First-principles data

- Sr$_2$MnTi$_2$O$_7$ in No. 113: PBE+U cell parameter a 8.502 angstrom, unit cell dimension c 5.463 angstrom
- LaBiAl$_2$O$_6$ in No. 123: DFT (PBE) cell parameter a 3.804 angstrom, unit cell dimension c 7.597 angstrom, density ρ 7.521 g/cc, mean distance to the closest neighbouring atom 2.056 angstrom
- In2AlPAs2 in Imm2, +4.5% shear strain between [010] and [001]: rev-vdW-DF2 (remark: doubtful: the gap is so narrow that the bands may be inverted) reciprocal of the direction-averaged inverse hole effective mass 0.066 m_e
- Ni2Si in Fm-3m: SevenNet-l3i5 (machine-learned potential) bulk modulus K 151 GPa [measured: Ni2Si (orthorhombic Pbnm, Pnma): bulk modulus = 147 GPa (x-ray diffraction)]